formula & case & theory & remark & result \\
\hline
α-cristobalite SiO2(101) with 4.9 single Si-OH groups per nm² & reaction O-AlMe(OiPr)* + H2O → O-Al(OH)(OiPr)* + CH4 (co-reactant's ligand exchange; following O-H* + AlMe2(OiPr) → O-AlMe(OiPr)* + CH4; the grafted Al is bonded to one O and one OH of the surface), 1.63 nm² surface cell & transition-state theory on ωB97M-V//r²SCAN+rVV10 & r2SCAN+rVV10 missed its lab check on barriers; a lower path may exist & log₁₀ of the rate of crossing the barrier from the gas, per free site, in s⁻¹, at p = 1 Torr and T = 100 °C -4.2; log₁₀ of the rate of crossing the barrier from the gas, per free site, in s⁻¹, at p = 1 Torr and T = 200 °C -2.9; log₁₀ of the rate of crossing the barrier from the gas, per free site, in s⁻¹, at p = 1 Torr and T = 300 °C -2.1; log₁₀ of the rate of crossing the barrier from the gas, per free site, in s⁻¹, at p = 1 Torr and T = 400 °C -1.4; log10 of the rate coefficient in s⁻¹ for crossing the barrier out of the adsorbed state at 100 °C -3.1; log10 of the rate coefficient in s⁻¹ for crossing the barrier out of the adsorbed state at 200 °C 0.4 \\
Ru–OH bond cleavage in adsorbed Ru(OH), giving Ru* + OH*, on Ru(10-11) & - & r²SCAN+rVV10//rev-vdW-DF2 & the same calculation in rev-vdW-DF2 missed its lab check & activation energy from the adsorbed reactant 0.74 eV \\
low-density amorphous InGaZnO4 (5.53 g/cm³) & O atom (bonded to 2 Ga and 1 Zn at 1.82 to 1.91 Å), defect-free, melt-quenched sample 2 & HSE06 on r²SCAN geometries & such values missed their lab check; a learned potential made the glass & ¹⁷O quadrupole coupling constant (C_Q) 5.14 MHz \\
free-standing HfO2 slab (parent phase: tetragonal P42/nmc, orientation: (112), cation layers: 6) & Miller indices referred to a 3.6 × 3.6 × 5.2 Å cell, clean surface, symmetry-constrained & HSE06 on r²SCAN+rVV10 geometries & not checked against measurements; keeps its phase only while its symmetry is held; the k-mesh can miss a band edge & electron affinity from the bulk CBM, averaged over both surfaces 0.75 eV \\